compound & space group & functional & remark & result \\
\hline
CrMoAu10 & C2/m, No. 12 & r²SCAN & - & mean interatomic distance between chromium and its 12 nearest neighbouring atoms 2.906 Å; mean interatomic distance between molybdenum and its 12 nearest neighbouring atoms 2.896 Å \\
Ta3CrMo2Co3Pt3 & P-1, No. 2 & GGA-PBEsol & - & mean interatomic distance between chromium and its 12 nearest neighbouring atoms 2.684 Å \\
V2CrMoPt8 & Fmmm & r²SCAN & not the ground state; doubtful & mean interatomic distance between chromium and its 12 nearest neighbouring atoms 2.754 Å \\